[r2SCAN] Fe3Ga2(10-11) surface (space group R-3m), 4.2 Å film: surface energy = 1.54 J/m2
[vdW-DF2] USeTe (space group Pnma), (110) surface, 7.3 Å film (remark: doubtful: it includes the strain energy of another functional's geometry): surface energy = 0.30 J/m2
[PET-OMat-S (machine-learned potential)] holmium orthovanadate(001) surface (space group I4_1/a), 5.5 Å film: surface energy = 0.62 J/m2
[PBEsol] Co2Pt2NiAl(010) surface (space group C2/m), 7.4 Å film: surface energy = 2.40 J/m2